Computed values

TASK run on interstitial H near the interface of SiO2 on the polar faces of Al0.25Ga0.75N, 3.6 Å into the amorphous SiO2 from interface 2, the N face, (000-1), of Al0.25Ga0.75N against SiO2, bonded to 1 O at charge +1, bonded to 1 Ga at charge -1 (remark: one site in one model; includes a wider rearrangement of the stack; the same calculation in HSE06 missed its lab check) finished: (+1/-1) charge transition level above the VBM of Al₀.₂₅Ga₀.₇₅N = 2.69 eV
HISS run on aluminum on the silicon site near the interface of Si₃N₄ on polar-face Al₀.₂₅Ga₀.₇₅N, 2.6 Å inside a-Si₃N₄, from interface 1, the metal face (0001) of Al₀.₂₅Ga₀.₇₅N against Si₃N₄, at a 4-fold N-coordinated site (remark: one site in one model; a metastable level in HSE06; the defect moves or rebonds away from this site; the same calculation in HSE06 missed its lab check) finished: (0/-1) charge transition level above the VBM of Al₀.₂₅Ga₀.₇₅N = 1.30 eV